Calculated properties

[r2SCAN on r2SCAN+rVV10 geometries] clean Ru(0001) surface, surface Ru atom (bonded to 9 Ru, and to O of the adsorbate; level with the adsorbate-free surface's top heavy atom; one of 5 alike) beside reacted MeSO3H (split into CH3O2S (on Ru) and OH (on Ru)), coverage 0.99 per nm² (remark: other products may be lower): ground-state partial charge on Ru from Bader analysis = 0.13 e, q_Bader(Ru) with the core hole (hole charge included) = -0.16 e, spread of the Ru 3d5/2 initial-state shifts across like atoms (highest minus lowest) = 0.08 eV
[r2SCAN on r2SCAN+rVV10 geometries] clean RuAl(110), surface Ru atom (bonded to 6 Al and 4 Ru, and to Cl of the adsorbate; 0.2 Å above the adsorbate-free surface's top heavy atom; one of 3 alike) beside intact adsorbed SnCl4, coverage 1.00 per nm² (remark: partly dissociated, with a bond stretched by over 18%; at best metastable, as a reacted form is lower): ground-state partial charge on Ru from Bader analysis = -1.41 e, q_Bader(Ru) with the core hole (hole charge included) = -1.30 e, spread of the Ru 3d5/2 initial-state shifts across like atoms (highest minus lowest) = 0.05 eV